Computed values

We ran DD-PBE0 on H interstitial in an amorphous In-Zn mixed oxide (In:Zn = 1:5 by moles of metal) (150-atom sample no. 1, Fermi level at the conduction band minimum, against ½H2) (remark: a learned potential made the glass; not checked against measurements) and found that its site-minimum formation energy, charge +1 is -0.90 eV, its minimum formation energy across sites in the -1 charge state, excluding non-hydride configurations at -1 is 0.49 eV and its formation energy of the charge -1 defect at its most stable site as an OH group with two electrons trapped alongside is -0.11 eV. When interstitial H in amorphous In-Ga-Zn oxide (In:Ga:Zn = 2:3:1) (174-atom sample no. 6, Fermi level at the conduction band minimum, against ½H2) is calculated with r²SCAN (remark: a learned potential made the glass; not checked against measurements), the site-minimum formation energy, charge +1 is -1.21 eV and the minimum formation energy across sites in the -1 charge state, excluding non-hydride configurations at -1 is 0.60 eV.